Relaxed structures from a DFT study of P on Si's site next to a vacancy of Si in SiGe (F-43m)

They can include metastable forms and reference structures, such as a clean host or a free molecule. Learned potentials proposed many of the starting structures, and made any amorphous part.

A periodic cell (Ge108PSi106, charge -3), relaxed in HSE06:
215
Lattice="-0.0001 0 -16.6403 16.6402 0 0.0001 0 -16.6402 0" pbc="T T T"
Ge 0.037 -16.637 -16.633
Ge 2.775 -13.917 -16.638
Ge 8.299 -13.889 -16.62
Ge 5.541 -11.109 -16.636
Ge 11.091 -11.087 -16.637
Ge 2.779 -8.316 -16.634
Ge 8.308 -8.309 -16.637
Ge 13.878 -8.308 -16.635
Ge 0.041 -5.493 -16.604
Ge 8.279 -2.767 -16.634
Ge 13.878 -2.765 -16.632
Ge 11.081 -0.004 -16.636
Ge 5.31 -0.221 -16.408
Ge 3.109 -2.429 -16.297
Si 6.868 -15.326 -15.329
Si 12.477 -15.256 -15.254
Si 4.156 -12.513 -15.257
Si 9.699 -12.485 -15.264
Si 1.389 -9.709 -15.251
Si 6.922 -9.706 -15.256
Si 12.483 -9.699 -15.256
Si 4.136 -6.889 -15.258
Si 15.275 -6.913 -15.259
Si 12.48 -4.153 -15.253
Si 1.478 -4.053 -15.31
Si 9.68 -1.383 -15.251
Si 1.432 -15.307 -15.193
Si 15.254 -12.482 -15.249
Si 9.697 -6.923 -15.249
Si 6.855 -4.064 -15.189
Si 15.279 -1.382 -15.25
Ge 5.311 -2.541 -14.088
Ge 2.927 -0.257 -14.124
Ge 0.011 -13.88 -13.887
Ge 5.54 -13.926 -13.886
Ge 11.083 -13.871 -13.868
Ge 2.778 -11.107 -13.874
Ge 8.308 -11.104 -13.871
Ge 13.864 -11.092 -13.871
Ge 0.007 -8.311 -13.866
Ge 5.541 -8.295 -13.883
Ge 11.088 -8.318 -13.872
Ge 2.768 -5.485 -13.862
Ge 8.284 -5.524 -13.901
Ge 13.873 -5.541 -13.868
Ge 0.037 -2.766 -13.864
Ge 11.081 -2.769 -13.872
Ge 8.268 -0.006 -13.873
Ge 13.873 -0.003 -13.87
Si 4.096 -15.369 -12.596
Si 6.868 -1.462 -12.553
Si 9.684 -15.272 -12.499
Si 15.264 -15.255 -12.482
Si 1.389 -12.497 -12.486
Si 6.91 -12.508 -12.503
Si 12.477 -12.484 -12.485
Si 4.157 -9.701 -12.495
Si 9.698 -9.71 -12.487
Si 15.258 -9.707 -12.484
Si 1.402 -6.914 -12.494
Si 6.927 -6.914 -12.484
Si 12.48 -6.931 -12.486
Si 9.685 -4.158 -12.491
Si 4.231 -4.091 -12.546
Si 15.266 -4.146 -12.493
Si 12.477 -1.386 -12.483
Si 1.432 -1.326 -12.534
Ge 2.795 -13.923 -11.15
Ge 5.54 -0.018 -11.153
Ge 8.309 -13.876 -11.103
Ge 13.868 -13.872 -11.099
Ge 0.008 -11.099 -11.1
Ge 5.543 -11.103 -11.109
Ge 11.088 -11.096 -11.098
Ge 2.774 -8.313 -11.1
Ge 8.311 -8.317 -11.104
Ge 13.869 -8.319 -11.097
Ge 0.005 -5.54 -11.1
Ge 5.522 -5.523 -11.113
Ge 11.086 -5.541 -11.105
Ge 2.775 -2.771 -11.144
Ge 8.299 -2.753 -11.117
Ge 13.868 -2.773 -11.096
Ge 0.011 -0.02 -11.107
Ge 11.083 0 -11.098
Si 1.389 -15.258 -9.724
Si 6.91 -15.276 -9.735
Si 12.477 -15.258 -9.711
Si 4.15 -12.509 -9.737
Si 9.698 -12.488 -9.715
Si 15.256 -12.483 -9.71
Si 1.391 -9.707 -9.712
Si 6.927 -9.712 -9.717
Si 12.479 -9.708 -9.711
Si 4.167 -6.928 -9.714
Si 9.703 -6.933 -9.714
Si 15.259 -6.928 -9.711
Si 6.932 -4.158 -9.723
Si 12.477 -4.158 -9.708
Si 1.401 -4.144 -9.727
Si 4.157 -1.39 -9.74
Si 9.699 -1.396 -9.712
Si 15.254 -1.382 -9.709
Ge 0.008 -13.872 -8.326
Ge 5.543 -13.882 -8.33
Ge 11.088 -13.871 -8.323
Ge 2.777 -11.108 -8.335
Ge 8.315 -11.099 -8.326
Ge 13.868 -11.095 -8.323
Ge 0.004 -8.317 -8.321
Ge 5.543 -8.323 -8.327
Ge 11.092 -8.319 -8.324
Ge 2.773 -5.542 -8.33
Ge 8.316 -5.541 -8.328
Ge 13.873 -5.543 -8.318
Ge 0.005 -2.773 -8.327
Ge 5.541 -2.769 -8.336
Ge 11.091 -2.77 -8.314
Ge 2.778 -0.007 -8.334
Ge 8.308 -0.003 -8.331
Ge 13.864 -0.003 -8.319
Si 4.157 -15.267 -6.928
Si 9.698 -15.26 -6.938
Si 15.258 -15.257 -6.934
Si 1.391 -12.485 -6.934
Si 6.927 -12.49 -6.939
Si 12.479 -12.484 -6.935
Si 4.162 -9.715 -6.942
Si 9.705 -9.71 -6.937
Si 15.256 -9.707 -6.934
Si 1.392 -6.926 -6.933
Si 6.936 -6.936 -6.942
Si 12.482 -6.931 -6.934
Si 4.16 -4.155 -6.939
Si 9.699 -4.159 -6.928
Si 15.266 -4.155 -6.925
Si 1.389 -1.384 -6.936
Si 6.922 -1.389 -6.933
Si 12.483 -1.388 -6.926
Ge 5.55 -5.545 -5.556
Ge 0.007 -16.638 -5.538
Ge 2.774 -13.872 -5.54
Ge 8.311 -13.877 -5.544
Ge 13.869 -13.87 -5.546
Ge 0.004 -11.094 -5.545
Ge 5.543 -11.1 -5.55
Ge 11.092 -11.097 -5.546
Ge 2.775 -8.323 -5.55
Ge 8.321 -8.32 -5.548
Ge 13.871 -8.317 -5.544
Ge 0.019 -5.539 -5.527
Ge 11.096 -5.542 -5.544
Ge 2.779 -2.766 -5.543
Ge 8.309 -2.77 -5.536
Ge 13.878 -2.767 -5.535
Ge 5.541 -0.016 -5.522
Ge 11.088 -0.004 -5.545
Si 12.48 -15.259 -4.158
Si 4.167 -12.487 -4.155
Si 9.703 -12.487 -4.16
Si 15.259 -12.484 -4.155
Si 1.392 -9.705 -4.153
Si 6.936 -9.714 -4.163
Si 12.482 -9.707 -4.158
Si 4.177 -6.938 -4.165
Si 9.709 -6.932 -4.159
Si 15.258 -6.926 -4.153
Si 12.484 -4.155 -4.152
Si 9.697 -1.381 -4.15
Si 1.402 -15.267 -4.141
Si 6.927 -15.257 -4.142
Si 6.919 -4.164 -4.144
Si 1.401 -4.135 -4.13
Si 4.136 -1.391 -4.117
Si 15.275 -1.392 -4.14
Ge 0.005 -13.873 -2.767
Ge 5.522 -13.886 -2.751
Ge 11.086 -13.878 -2.768
Ge 2.773 -11.103 -2.769
Ge 8.316 -11.101 -2.768
Ge 13.873 -11.091 -2.77
Ge 0.019 -8.3 -2.766
Ge 5.55 -8.329 -2.772
Ge 11.096 -8.317 -2.769
Ge 2.819 -5.533 -2.76
Ge 8.326 -5.543 -2.77
Ge 13.877 -5.535 -2.762
Ge 11.088 -2.771 -2.767
Ge 8.284 -0.034 -2.751
Ge 13.873 0 -2.768
Ge 2.769 -16.635 -2.712
Ge 5.547 -2.779 -2.723
Ge 0.041 -2.737 -2.72
Si 9.685 -15.263 -1.385
Si 15.266 -15.266 -1.373
Si 1.401 -12.5 -1.371
Si 6.932 -12.496 -1.385
Si 12.477 -12.48 -1.385
Si 4.16 -9.712 -1.382
Si 9.699 -9.701 -1.386
Si 15.266 -9.698 -1.382
Si 1.401 -6.903 -1.362
Si 6.919 -6.917 -1.392
Si 12.484 -6.925 -1.382
Si 15.274 -4.151 -1.378
Si 9.691 -4.143 -1.37
Si 12.48 -1.385 -1.38
Si 4.231 -15.319 -1.318
P 4.117 -4.114 -1.341
Si 1.478 -1.442 -1.28
Si 6.855 -1.322 -1.291
Ge 13.868 -13.869 0
Ge 0.005 -11.1 0
Ge 5.547 -5.496 -0.006
Ge 11.088 -5.54 0.002

A periodic cell (Ge108PSi106, charge -2, net moment 1 μB), relaxed in HSE06:
215
Lattice="-0.0001 0 -16.6403 16.6402 0 0.0001 0 -16.6402 0" pbc="T T T"
Ge 0.02 -16.602 -16.636
Ge 11.156 -16.573 -16.614
Ge 2.735 -13.887 -16.637
Ge 8.335 -13.858 -16.633
Ge 5.522 -11.111 -16.634
Ge 11.14 -11.088 -16.629
Ge 2.706 -8.383 -16.615
Ge 13.862 -8.367 -16.629
Ge 8.323 -8.329 -16.637
Ge 5.536 -5.564 -16.634
Ge 11.103 -5.55 -16.637
Ge 16.632 -5.562 -16.633
Ge 8.337 -2.763 -16.634
Ge 13.884 -2.749 -16.634
Ge 14.111 -13.602 -16.521
Ge 16.374 -11.339 -16.521
Si 6.941 -15.248 -15.254
Si 12.599 -15.126 -15.289
Si 9.737 -12.475 -15.253
Si 1.259 -9.826 -15.29
Si 6.925 -9.719 -15.252
Si 4.128 -6.965 -15.261
Si 15.248 -6.964 -15.253
Si 1.381 -4.168 -15.254
Si 6.939 -4.166 -15.257
Si 12.493 -4.152 -15.252
Si 4.172 -1.398 -15.271
Si 9.739 -1.355 -15.261
P 1.365 -15.232 -15.205
Si 4.12 -12.489 -15.231
Si 12.573 -9.799 -15.179
Si 9.725 -6.952 -15.244
Si 15.263 -1.347 -15.231
Ge 16.376 -13.603 -14.16
Ge 14.099 -11.326 -14.026
Ge 8.335 -16.63 -13.867
Ge 13.885 -16.574 -13.857
Ge 5.545 -13.863 -13.871
Ge 11.148 -13.837 -13.86
Ge 2.707 -11.112 -13.857
Ge 8.332 -11.095 -13.871
Ge 11.132 -8.358 -13.884
Ge 16.61 -8.375 -13.86
Ge 5.533 -8.33 -13.869
Ge 2.763 -5.562 -13.868
Ge 8.328 -5.555 -13.87
Ge 13.869 -5.559 -13.871
Ge 5.552 -2.779 -13.866
Ge 11.103 -2.76 -13.869
Ge 16.637 -2.772 -13.871
Ge 2.777 -0.003 -13.899
Si 4.14 -15.234 -12.489
Si 9.734 -15.233 -12.498
Si 15.324 -15.162 -12.543
Si 1.295 -12.55 -12.544
Si 6.936 -12.476 -12.485
Si 12.535 -12.4 -12.514
Si 15.174 -9.762 -12.515
Si 4.132 -9.722 -12.499
Si 9.718 -9.706 -12.48
Si 1.366 -6.961 -12.499
Si 6.927 -6.937 -12.487
Si 12.48 -6.945 -12.48
Si 4.154 -4.165 -12.488
Si 9.711 -4.154 -12.487
Si 15.249 -4.163 -12.485
Si 1.367 -1.366 -12.489
Si 6.939 -1.38 -12.487
Si 12.496 -1.359 -12.499
Ge 5.536 -16.637 -11.11
Ge 11.102 -16.629 -11.1
Ge 16.62 -16.6 -11.116
Ge 8.331 -13.863 -11.103
Ge 13.869 -13.851 -11.131
Ge 2.733 -13.846 -11.117
Ge 5.534 -11.094 -11.106
Ge 11.101 -11.102 -11.097
Ge 16.624 -11.096 -11.131
Ge 2.762 -8.328 -11.1
Ge 8.319 -8.323 -11.101
Ge 13.875 -8.328 -11.097
Ge 16.636 -5.557 -11.103
Ge 5.543 -5.549 -11.096
Ge 11.096 -5.546 -11.101
Ge 2.77 -2.762 -11.11
Ge 8.322 -2.769 -11.096
Ge 13.868 -2.76 -11.106
Si 1.386 -15.252 -9.713
Si 6.933 -15.249 -9.722
Si 12.496 -15.237 -9.724
Si 4.147 -12.486 -9.723
Si 9.706 -12.472 -9.707
Si 15.25 -12.476 -9.724
Si 1.37 -9.722 -9.724
Si 6.926 -9.709 -9.716
Si 12.474 -9.7 -9.708
Si 4.152 -6.94 -9.714
Si 9.705 -6.932 -9.712
Si 15.245 -6.933 -9.707
Si 1.382 -4.16 -9.722
Si 6.933 -4.16 -9.71
Si 12.483 -4.152 -9.716
Si 4.158 -1.385 -9.713
Si 9.713 -1.379 -9.713
Si 15.259 -1.373 -9.723
Ge 2.771 -16.638 -8.324
Ge 8.321 -16.635 -8.326
Ge 13.868 -16.634 -8.33
Ge 5.544 -13.863 -8.332
Ge 11.096 -13.865 -8.327
Ge 16.635 -13.861 -8.33
Ge 2.767 -11.094 -8.33
Ge 8.31 -11.094 -8.321
Ge 13.866 -11.093 -8.327
Ge 5.541 -8.324 -8.323
Ge 11.09 -8.317 -8.319
Ge 16.638 -8.323 -8.327
Ge 2.768 -5.548 -8.326
Ge 8.32 -5.547 -8.321
Ge 13.868 -5.537 -8.321
Ge 5.546 -2.772 -8.323
Ge 11.097 -2.768 -8.323
Ge 16.637 -2.771 -8.332
Si 4.164 -15.253 -6.94
Si 9.711 -15.249 -6.932
Si 15.254 -15.25 -6.938
Si 1.383 -12.48 -6.938
Si 6.926 -12.481 -6.932
Si 12.479 -12.477 -6.935
Si 4.154 -9.713 -6.934
Si 9.698 -9.705 -6.935
Si 15.251 -9.706 -6.935
Si 1.382 -6.937 -6.932
Si 6.931 -6.936 -6.934
Si 12.478 -6.925 -6.935
Si 4.158 -4.163 -6.936
Si 9.71 -4.157 -6.934
Si 15.254 -4.152 -6.932
Si 1.386 -1.391 -6.94
Si 6.937 -1.384 -6.936
Si 12.486 -1.381 -6.934
Ge 2.776 -13.867 -5.554
Ge 11.088 -11.09 -5.55
Ge 13.864 -8.314 -5.55
Ge 0.001 -0.003 -5.554
Ge 5.551 -16.638 -5.547
Ge 11.105 -16.633 -5.54
Ge 8.318 -13.862 -5.543
Ge 13.869 -13.862 -5.545
Ge 5.54 -11.097 -5.539
Ge 16.636 -11.096 -5.545
Ge 2.766 -8.332 -5.54
Ge 8.315 -8.321 -5.54
Ge 5.544 -5.551 -5.545
Ge 11.094 -5.542 -5.54
Ge 16.636 -5.545 -5.543
Ge 2.771 -2.777 -5.547
Ge 8.324 -2.77 -5.545
Ge 13.871 -2.767 -5.539
Si 1.387 -15.254 -4.172
Si 4.149 -12.482 -4.151
Si 9.711 -12.48 -4.154
Si 15.249 -12.476 -4.152
Si 12.478 -9.705 -4.167
Si 4.156 -6.942 -4.157
Si 9.708 -6.934 -4.154
Si 15.254 -6.938 -4.154
Si 6.936 -4.163 -4.161
Si 4.165 -1.391 -4.164
Si 9.715 -1.383 -4.157
Si 15.256 -1.375 -4.151
Si 6.934 -15.253 -4.149
Si 12.494 -15.246 -4.143
Si 1.379 -9.72 -4.143
Si 6.93 -9.712 -4.15
Si 1.386 -4.16 -4.15
Si 12.485 -4.156 -4.15
Ge 8.335 -16.633 -2.765
Ge 0.009 -13.875 -2.783
Ge 5.538 -13.865 -2.761
Ge 11.114 -13.847 -2.759
Ge 8.326 -11.093 -2.762
Ge 13.855 -11.081 -2.772
Ge 5.535 -8.33 -2.76
Ge 11.095 -8.322 -2.768
Ge 16.62 -8.341 -2.759
Ge 2.766 -5.562 -2.765
Ge 13.866 -5.552 -2.762
Ge 8.321 -5.547 -2.767
Ge 5.55 -2.777 -2.772
Ge 11.104 -2.762 -2.76
Ge 16.638 -2.765 -2.761
Ge 2.775 -0.002 -2.784
Ge 13.898 -16.617 -2.742
Ge 2.751 -11.125 -2.743
Si 4.15 -15.267 -1.376
Si 9.729 -15.242 -1.38
Si 6.933 -12.482 -1.377
Si 12.531 -12.499 -1.356
Si 15.273 -9.758 -1.356
Si 4.134 -9.718 -1.376
Si 9.725 -9.718 -1.369
Si 1.376 -6.955 -1.38
Si 12.491 -6.952 -1.369
Si 6.933 -6.942 -1.381
Si 4.162 -4.172 -1.389
Si 9.715 -4.159 -1.381
Si 15.255 -4.159 -1.377
Si 1.4 -1.377 -1.377
Si 6.946 -1.389 -1.389
Si 12.491 -1.361 -1.375
Si 15.24 -15.171 -1.341
Si 1.304 -12.466 -1.341
Ge 2.775 -2.786 -0.003
Ge 5.56 -0.002 -0.003

A periodic cell (Ge108PSi106, net moment 1 μB), relaxed in HSE06:
215
Lattice="-0.0001 0 -16.6403 16.6402 0 0.0001 0 -16.6402 0" pbc="T T T"
Ge 8.326 -13.863 -16.637
Ge 13.876 -13.838 -16.619
Ge 5.548 -11.09 -16.638
Ge 11.116 -11.082 -16.621
Ge 16.636 -11.082 -16.63
Ge 2.758 -8.316 -16.631
Ge 8.333 -8.316 -16.633
Ge 13.874 -8.312 -16.632
Ge 16.635 -5.548 -16.636
Si 6.935 -15.251 -15.254
Si 12.487 -15.242 -15.253
Si 4.162 -12.48 -15.255
Si 9.718 -12.473 -15.251
Si 4.154 -6.934 -15.251
Si 6.924 -4.157 -15.271
Si 4.153 -1.387 -15.26
Si 9.708 -1.379 -15.26
Si 1.382 -15.244 -15.25
Si 15.252 -12.425 -15.201
Si 1.37 -9.696 -15.232
Si 6.937 -9.705 -15.25
Si 12.502 -9.685 -15.217
Si 9.72 -6.925 -15.24
Si 15.248 -6.921 -15.236
Si 1.381 -4.171 -15.239
Si 12.482 -4.156 -15.249
Si 15.255 -1.39 -15.249
Ge 8.327 -16.631 -13.867
Ge 13.869 -16.635 -13.869
Ge 5.549 -13.865 -13.866
Ge 11.11 -13.848 -13.86
Ge 16.636 -13.849 -13.853
Ge 2.773 -11.091 -13.872
Ge 8.331 -11.088 -13.865
Ge 5.542 -8.318 -13.864
Ge 8.303 -5.542 -13.881
Ge 5.547 -2.769 -13.875
Ge 11.088 -2.766 -13.872
Ge 16.636 -2.785 -13.852
Ge 2.767 -0.001 -13.869
Ge 13.899 -10.998 -13.755
Ge 11.112 -8.304 -13.833
Ge 16.632 -8.296 -13.831
Ge 2.774 -5.556 -13.843
Ge 13.861 -5.536 -13.846
Si 4.154 -15.251 -12.485
Si 9.72 -15.243 -12.479
Si 15.254 -15.248 -12.476
Si 1.392 -12.459 -12.468
Si 6.947 -12.482 -12.483
Si 12.494 -12.452 -12.46
Si 4.166 -9.728 -12.478
Si 9.713 -9.697 -12.471
Si 6.93 -6.933 -12.482
Si 4.165 -4.157 -12.481
Si 9.668 -4.138 -12.502
Si 1.385 -1.391 -12.478
Si 6.925 -1.373 -12.486
Si 12.482 -1.384 -12.485
Si 1.362 -6.926 -12.43
Si 12.485 -6.896 -12.422
Si 15.262 -4.186 -12.443
Si 15.251 -9.515 -12.29
Ge 5.543 -16.63 -11.094
Ge 11.103 -16.634 -11.095
Ge 2.766 -13.871 -11.092
Ge 8.337 -13.857 -11.09
Ge 13.885 -13.846 -11.087
Ge 0.021 -11.05 -11.058
Ge 5.563 -11.101 -11.095
Ge 11.114 -11.06 -11.08
Ge 2.781 -8.344 -11.08
Ge 8.316 -8.316 -11.091
Ge 5.537 -5.557 -11.095
Ge 11.038 -5.512 -11.116
Ge 2.777 -2.777 -11.098
Ge 8.3 -2.762 -11.097
Ge 13.855 -2.781 -11.1
Ge 16.635 -0.005 -11.093
Ge 16.595 -5.601 -11.007
Ge 13.886 -8.032 -10.796
Si 1.38 -15.259 -9.706
Si 6.945 -15.252 -9.709
Si 12.493 -15.245 -9.705
Si 4.18 -12.502 -9.725
Si 9.724 -12.465 -9.698
Si 15.259 -12.452 -9.675
P 1.434 -9.724 -9.657
Si 6.937 -9.709 -9.704
Si 12.491 -9.659 -9.665
Si 4.155 -6.938 -9.682
Si 9.699 -6.93 -9.706
Si 1.394 -4.181 -9.713
Si 6.923 -4.163 -9.707
Si 12.458 -4.177 -9.731
Si 4.16 -1.386 -9.708
Si 9.709 -1.388 -9.715
Si 15.249 -1.401 -9.714
Ge 16.519 -8.16 -8.64
Ge 13.854 -5.782 -8.614
Ge 5.549 -13.884 -8.313
Ge 11.105 -13.862 -8.317
Ge 16.638 -13.87 -8.316
Ge 2.813 -11.124 -8.318
Ge 8.311 -11.104 -8.314
Ge 13.876 -11.061 -8.291
Ge 5.556 -8.323 -8.315
Ge 11.047 -8.336 -8.293
Ge 2.761 -5.558 -8.3
Ge 8.312 -5.547 -8.32
Ge 5.542 -2.775 -8.319
Ge 11.09 -2.781 -8.326
Ge 16.63 -2.809 -8.341
Ge 2.76 -0.015 -8.322
Ge 8.327 -0.003 -8.321
Ge 13.871 -0.007 -8.325
Si 15.229 -4.32 -7.101
Si 15.337 -9.637 -7.025
Si 1.349 -7.017 -7.016
Si 12.488 -6.946 -6.987
Si 4.15 -15.267 -6.935
Si 9.718 -15.258 -6.935
Si 15.25 -15.258 -6.932
Si 1.374 -12.475 -6.932
Si 6.931 -12.494 -6.928
Si 12.488 -12.472 -6.93
Si 4.166 -9.699 -6.927
Si 9.678 -9.722 -6.913
Si 6.934 -6.932 -6.925
Si 4.159 -4.166 -6.934
Si 9.705 -4.163 -6.938
Si 1.368 -1.411 -6.941
Si 6.935 -1.389 -6.936
Si 12.486 -1.405 -6.947
Ge 2.773 -13.867 -5.551
Ge 16.631 -11.06 -5.572
Ge 2.757 -8.318 -5.564
Ge 13.892 -8.324 -5.603
Ge 11.106 -5.555 -5.573
Ge 16.634 -5.597 -5.621
Ge 13.879 -2.863 -5.64
Ge 2.766 -2.783 -5.554
Ge 16.636 -0.013 -5.553
Ge 8.329 -13.874 -5.543
Ge 13.87 -13.864 -5.545
Ge 5.546 -11.105 -5.543
Ge 11.095 -11.094 -5.543
Ge 8.308 -8.323 -5.532
Ge 5.543 -5.548 -5.543
Ge 8.32 -2.776 -5.547
Ge 5.544 -0.006 -5.547
Ge 11.106 -0.01 -5.549
Si 1.38 -15.258 -4.164
Si 6.934 -15.258 -4.161
Si 12.486 -15.256 -4.16
Si 4.155 -12.484 -4.153
Si 9.713 -12.482 -4.154
Si 15.261 -12.466 -4.174
Si 1.388 -9.708 -4.166
Si 12.502 -9.698 -4.187
Si 4.151 -6.94 -4.168
Si 9.718 -6.938 -4.17
Si 15.251 -6.941 -4.188
Si 1.362 -4.187 -4.204
Si 6.935 -4.163 -4.159
Si 12.489 -4.174 -4.183
Si 4.154 -1.394 -4.165
Si 9.712 -1.39 -4.163
Si 15.246 -1.436 -4.208
Si 6.925 -9.71 -4.147
Ge -0.002 -13.86 -2.779
Ge 5.549 -13.869 -2.772
Ge 11.102 -13.866 -2.767
Ge 2.768 -11.092 -2.769
Ge 8.328 -11.093 -2.765
Ge 13.873 -11.086 -2.782
Ge 5.537 -8.32 -2.766
Ge 11.111 -8.321 -2.785
Ge 16.635 -8.319 -2.785
Ge 2.754 -5.554 -2.793
Ge 13.874 -5.555 -2.787
Ge 8.33 -5.549 -2.778
Ge 5.542 -2.778 -2.775
Ge 11.106 -2.778 -2.787
Ge 16.636 -2.792 -2.796
Ge 2.771 -0.004 -2.776
Ge 8.323 -0.002 -2.775
Ge 13.874 -0.02 -2.793
Si 4.159 -15.256 -1.388
Si 9.709 -15.251 -1.387
Si 15.253 -15.249 -1.388
Si 1.381 -12.477 -1.38
Si 6.936 -12.479 -1.383
Si 12.49 -12.468 -1.384
Si 4.149 -9.705 -1.376
Si 9.725 -9.701 -1.382
Si 15.254 -9.7 -1.387
Si 1.376 -6.934 -1.39
Si 6.939 -6.935 -1.387
Si 12.488 -6.932 -1.389
Si 4.143 -4.166 -1.401
Si 9.716 -4.161 -1.393
Si 15.251 -4.164 -1.392
Si 1.378 -1.396 -1.397
Si 6.932 -1.388 -1.391
Si 12.485 -1.388 -1.392
Ge 11.1 -16.634 -0.004
Ge 2.773 -13.866 0
Ge 5.536 -5.547 -0.012
Ge 11.101 -5.544 0
Ge 2.764 -2.783 0
Ge 8.325 -2.771 -0.009
Ge 13.869 -2.774 -0.001
Ge -0.001 0 -0.001
Ge 5.547 -0.001 -0.001
